First-principles data

We ran DFT (PBEsol) on SnPTe3 (Pm) (Pm order with 50% unlike pairs) and found that its mean atomic volume is 28.9 Å³/atom.
We ran rVV10 on COS (R3m) (at a pressure of 4 GPa) and found that its mean atomic volume is 16.0 Å³/atom.
When GeSnO4 (C2) (at 2.5 GPa) is calculated with DFT (PBEsol), the mean atomic volume is 14.5 Å³/atom.
When Pb₃Nb₂SnO₉ (P-3m1) is calculated with DFT (r2SCAN), the mean atomic volume is 13.5 Å³/atom.